* ordered Sr0.5Ca0.5F2 (I41/amd): PBEsol calculated band gap 7.0 eV
* Y2BaO4 (Cmcm): r²SCAN+rVV10 calculated band gap 3.4 eV
* ordered Sn1.25Si0.75Pb (P3m1): HSE06 calculated band gap 0.0 eV
* Zr3MgN (Pmmm): MS2 calculated band gap 0.0 eV
* LaCuO3 (R-3c), -1.2% uniaxial strain along [0001]: r²SCAN calculated band gap 0.0 eV
* MoZrSe2Te2 (P2/m): HSE06 calculated band gap 0.0 eV
* Sn3Ag (R-3m): PBEsol calculated band gap 0.0 eV
* LaBaNO (R3m), +1.5% biaxial strain in the (10-10) plane: AM05 calculated band gap 0.9 eV